We ran DFT-HSE06 on a C dopant on an O site in alpha-quartz SiO2 (overall spin moment 0 μB when the defect charge is +2, 1 μB when it is +1) (remark: one charge is never the lowest (negative U)) and found that its total mass-weighted distortion ΔQ (+2/+1) is 1.69 amu^½ Å and its largest shift in atomic position between the relaxed +2 and +1 charge states is 0.14 Å.

We ran DFT-r2SCAN on a native Si interstitial in beta-Si3N4 (q = +1, point group S6) and found that its average Si–N bond length over 6 bonds to the defect Si is 2.529 Å and its total spin moment m_spin is 1 μB.

We ran rev-vdW-DF2 on the reaction AlHF* → AlH* + F* on Al/Ni-terminated NiAl(110) (remark: this method missed its lab check; the top lies below the separated reactants or products) and found that its barrier height from the adsorbed reactant to the transition state is 0.78 eV.

We ran ωB97X-D3(BJ) on the gas-phase ligand-exchange reaction SiCl(CH3)3 + Zn(C2H5)2 → Si(CH2CH3)(CH3)3 + Zn(C2H5)Cl and found that its molar activation entropy from infinitely separated reactants along the singlet reaction path at 1 bar and 298 K is -193.3 J/(mol K) and its vibrational zero-point component of Δ‡H on the singlet PES referenced to the separated reactants is 5.7 kJ/mol.

When gaseous Ni(CO)2 is calculated with PBE0-D3(BJ), the dipole moment is 1.18 D, the energy of the highest occupied molecular orbital is -6.76 eV, the calculated H-L gap is 4.55 eV, the vibrational zero-point energy is 41.0 kJ/mol, the standard entropy S° at 298 K is 310 J/(mol K) and the harmonic wavenumber of the most intense infrared absorption is 2100 cm-1.

We ran DD-r2SCAN on Br in an interstitial position in Ge (in the lowest-energy configuration along its migration path) (remark: the same calculation in r2SCAN missed its lab check) and found that its defect relaxation volume in charge state +1 at E_F = E_VBM is 32.6 Å3 and its trace of the relaxation volume tensor for q = +1, E_F at the CBM is 40.3 Å3.

When the splitting of surface-bound HCO into surface-bound CO and one hydrogen adatom on the molybdenum/silicon-terminated (110) face of tetragonal MoSi2 is calculated with RPBE//rev-vdW-DF2 (remark: not checked against measurements), the reaction energy for separately adsorbed reactants and products is -0.45 eV.

When a B dopant on an O site in monoclinic HfO2 (P21/c) (substitutional on Wyckoff letter e (multiplicity 4), CN(Hf) = 3, CN(O) = 1, overall mean neighbour distance 2.19 Å) is calculated with r2SCAN with HSE06 band edges (remark: a charge may not be stable; the host's gap may be too narrow), the trap level E_t − E_v (0/1+) is 4.30 eV, the trap depth E_c − E_t (0/1+) is 1.39 eV, the trap level E_t − E_v (1-/0) is 4.50 eV, the trap depth E_c − E_t (1-/0) is 1.19 eV, the trap level E_t − E_v (2-/1-) is 4.64 eV and the trap depth E_c − E_t (2-/1-) is 1.04 eV.

We ran HSE06 on r2SCAN geometries on an In atom (with a share of the trapped electrons; neighbours O at 2.12, 2.24, 2.31, 2.33 and 2.33 Å; nearest metal Zn at 2.84 Å; 2.01 Å from the defect) at an O vacancy (charge 0; the missing O was bonded to 3 In and 1 Zn; nearest metals In at 2.0 Å, In at 2.0 Å, In at 2.7 Å, Zn at 2.7 Å and Zn at 2.9 Å) in amorphous indium zinc oxide with an atomic In:Zn ratio of 1:3 (remark: such values missed their lab check, which had only other elements; a learned potential made the glass; it may ionize in a larger cell) and found that its ¹¹⁵In quadrupolar coupling constant C_Q is -180 MHz and its quadrupolar asymmetry parameter η_Q is 0.53.

When the reaction H2O* → OH* + H* on Al-terminated θ-CuAl2(001) is calculated with harmonic transition-state theory on r2SCAN+rVV10//rev-vdW-DF2 (remark: the same calculation in rev-vdW-DF2 missed its lab check on barriers), the 200 °C forward rate constant, log10(k/s⁻¹) is 10.6, the 300 °C forward rate constant, log10(k/s⁻¹) is 11.0, the 400 °C forward rate constant, log10(k/s⁻¹) is 11.2, the log10(k_rev/s⁻¹) at 300 °C, per site at unit coverages is 0.7 and the base-10 logarithm of the reactive sticking coefficient at 300 °C is 0.0.

We ran HSE06 on r2SCAN geometries on an In atom (neighbours O at 2.05, 2.06, 2.07 and 2.11 Å; nearest metal Ga at 2.89 Å; 2.97 Å from the defect) at an O vacancy (charge +2; the missing O was bonded to 2 In and 2 Zn; nearest metals Zn at 1.9 Å, Zn at 2.3 Å, In at 2.3 Å, In at 3.0 Å and Zn at 3.3 Å) in amorphous InGaZnO4 of low density (4.75 g/cm³) (remark: such values missed their lab check, which had only other elements; a learned potential made the glass; the structure isn't a minimum in HSE06; includes a lasting rearrangement of the glass) and found that its ¹¹⁵In quadrupolar coupling constant C_Q is 343 MHz and its quadrupolar asymmetry parameter η_Q is 0.83.

When an O atom (bonded to 2 In and 2 Zn; 3.00 Å from the defect) at an O vacancy holding two H (charge +2; as one H on metal and a hydroxyl; the missing O was bonded to 1 In, 1 Ga and 2 Zn; nearest metals In at 2.0 Å, Zn at 2.2 Å, Zn at 2.4 Å, Ga at 2.6 Å and Zn at 3.5 Å) in amorphous mixed oxide of indium, gallium and zinc in the atomic proportions 1:1:2 is calculated with DFT-r2SCAN (remark: not checked against measurements; a learned potential made the glass; includes a lasting rearrangement of the glass; without the cell's charged background, about 0.2 eV higher per unit of positive charge; with the core hole its sign may differ), the initial-state contribution to the O 1s binding energy shift from the average over O atoms in the defect-free film is 0.49 eV and the change in the atom's initial-state O 1s binding energy on introducing the defect is -0.01 eV.

We ran PBEsol + harmonic transition-state theory on rescaled r2SCAN geometries and vibrations on migration of the O interstitial in Si2 Ti1 (Cmcm) (parallel to [001] (fastest direction), O2 pressure of 1 bar, dilute-solution approximation, ignoring compound precipitation) (remark: not checked against measurements; reaching this path from the most stable site may cost more; beyond the dilute limit, so only a formal value) and found that its log10 permeability in atoms/(m·s) at 100 °C is 17.4, its log10 permeability in atoms/(m·s) at 400 °C is 17.5 and its log10 permeability in atoms/(m·s) at 800 °C is 17.6.

When a lone iridium adatom at an A step on Ir(111) whose edge has magnesium in every second site is calculated with r2SCAN+rVV10 (remark: the adatom is metastable, as it's lower once it enters or rearranges the surface; the added element's arrangement is assumed), the adatom energy at the step bottom relative to the terrace is -1.491 eV.

When the reaction SiH3CH3(g) → SiH2CH3* + H* (dissociative adsorption) at neighbouring atoms of two dimers in one row (bare Ge and bare Ge) on clean Si(001)-2×1 (2.36 nm² cell) is calculated with RPBE//r2SCAN+rVV10 (remark: not checked against measurements), the adsorption energy prior to reaction, negative for binding is 0.06 eV.

We ran DFT-r2SCAN on Co1 Si2 (Fm-3m) (C1 fluorite lattice, compression ∥ [100], all other σ_ij = 0) (remark: past the first instability in r2SCAN) and found that its (V − V_0)/V_0 at 26% strain in compression is -8.5 %, its (V − V_0)/V_0 at 28% strain in compression is -8.5 % and its (V − V_0)/V_0 at 30% strain in compression is -8.4 %.

We ran r2SCAN-D4//ωB97X-D3(BJ) on the gas-phase dissociative electron attachment e⁻ + HiPr-fmd → (CH3)2CHNHCHNC(CH3)2⁻ + H (parent molecule: N,N'-diisopropylformamidine) (remark: not checked against measurements) and found that its thermochemical onset at 0 K is 3.36 eV.

When La at an Ta site in a-Ta50Si20N30 (mean of the per-site values) is calculated with DFT-r2SCAN (remark: not checked against measurements; a learned potential made the glass; only 2 sites gave a value; sites were chosen for an easy hop of the host's atom), the defect-pair binding energy with a neighbouring V_Ta (positive: attractive, negative: repulsive) is 1.41 eV.

We ran HSE06 on r2SCAN geometries on a Ga atom (bonded to 5 O; 3.08 Å from the defect) at interstitial H (charge -1; as H on metal; nearest metals Ga at 1.5 Å, Ga at 3.0 Å, Ga at 3.1 Å, Ga at 3.1 Å and Ga at 3.2 Å) in glassy Ga2O3 (remark: such values missed their lab check; a learned potential made the glass; usually not the lowest form at this charge) and found that its nuclear quadrupole coupling constant C_Q of ⁷¹Ga is -17.3 MHz.

When the band of the O-H stretch of weakly hydrogen-bonded OH bonded to two Al (3 modes per cell) at the reacting site before the step O-H* + O-HfCl3* → (O)2HfCl2* + HCl (earlier: HfCl4 binds at O-H and loses Cl as HCl) on hydroxylated α-Al2O3(0001) with a bridging OH density of 15.3 nm⁻² (simulation cell of 1.4 nm²) is calculated with DFT-PBEsol (remark: such values missed their lab check in r2SCAN+rVV10), the intensity-weighted band center in the harmonic approximation is 3541 cm-1.

When the elementary step Si2H6* → SiH3SiH2* + H* on Si-covered Rh(111) with 9.9 preadsorbed Si atoms per nm² (A = 1.01 nm²) is calculated with optB88-vdW//rev-vdW-DF2 (remark: the same calculation in rev-vdW-DF2 missed its lab check on clean surfaces' barriers), the barrier height from the adsorbed reactant to the transition state is 0.33 eV, the reverse barrier referenced to the products adsorbed separately is 1.35 eV and the transition-state energy relative to the gas-phase reactant is -0.13 eV.

We ran ωB97M-V//ωB97X-D3(BJ) on gaseous SiEt(OMe)2 (name: ethyldimethoxosilicon) and found that its ΔE_relax (cation, neutral geometry → cation geometry) is -1.37 eV and its E(anion//anion) − E(anion//neutral) is -0.76 eV.

We ran rev-vdW-DF2 on gaseous Nb(acac)(OMe)4 (from the crystal with space group Pbca, 8 formula units per primitive cell, hypothetical packing copied from the Ta analogue) and found that its dipole moment is 4.50 D and its average Nb–O bond length is 1.995 Å.

We ran ωB97M-V/SMD//B3LYP-D4 on the intermediate in the aqueous cleavage of the Ga-O bond of Ga(OH)2(H2O)-OIn(OH)2(H2O) (a cluster model of an oxide of In, Ga, Zn or Sn, such as IGZO or ITO) by H3PO4 (3 further explicit waters, etchant at 1 mol/L, a path on which the metal first binds the new group; at this point: with the bond whole and a new group other than water on the metal) and found that its Wiberg bond order between the central Ga and the leaving O is 0.52, its IAO charge on the central Ga atom is 1.37 e and its IAO charge q(O) of the leaving atom is -0.86 e.